Computed values

GeLi2MnO4 in Pmn21 was studied in hybrid DFT (HSE06), where its maximum absolute local magnetic moment on Mn (atomic-sphere integration) equals 4.09 μ_B. the lithium manganese titanium oxide LiMnTiO4 in C2/c was studied in hybrid DFT (HSE06), where its maximum absolute local magnetic moment on Mn (atomic-sphere integration) equals 3.31 μ_B. Within hybrid DFT (HSE06), Cl2FKMn in P4/mmm is found to have a maximum absolute local magnetic moment on Mn (atomic-sphere integration) of 4.13 μ_B. CsRa2Co2F9 in R3m was studied in hybrid DFT (HSE06), where its maximum absolute local magnetic moment on Co (atomic-sphere integration) equals 2.62 μ_B. As2CuFe2H2O10 in P-1 was studied in hybrid DFT (HSE06), where its maximum absolute local magnetic moment on Fe (atomic-sphere integration) equals 4.00 μ_B, its maximum absolute local magnetic moment on Cu (atomic-sphere integration) equals 0.77 μ_B and its maximum absolute local magnetic moment on O (atomic-sphere integration) equals 0.11 μ_B. the nickel technetium oxide NiTc2O8 in C2/m was studied in hybrid DFT (HSE06), where its maximum absolute local magnetic moment on Ni (atomic-sphere integration) equals 1.68 μ_B. K2SrHgF8 in P2/m was studied in hybrid DFT (HSE06), where its maximum absolute local magnetic moment on Hg (atomic-sphere integration) equals 0.54 μ_B and its maximum absolute local magnetic moment on F (atomic-sphere integration) equals 0.25 μ_B. the zinc iron neptunium oxide ZnFeNpO6 in P-31c was studied in hybrid DFT (HSE06), where its maximum absolute local magnetic moment on Fe (atomic-sphere integration) equals 4.08 μ_B.